Computed values

Compound, Functional, Static dielectric constant
trigonal K₂GeF₆, r2SCAN+rVV10, 6